First-principles data

DFT-PBEsol predicts that the type-B close-packed step edge with a triangular microfacet on the Ti-terminated (111) face of titanium nitride (TiN) (Fm-3m) (unreconstructed single-layer step, (553) vicinal, 11.2 Å terraces, lowest-energy PBEsol edge termination at midway chemical potentials, least-coordinated atom Ti with 3 neighbours, 0.67 excess N atoms per period relative to bulk and terraces) has a lowering of the step energy by relaxation (per period) of 394 meV, a number of missing neighbours per period (within 2.53 Å, beyond the terraces') of 0.00, a step period of 2.98 Å and a step height of 2.43 Å.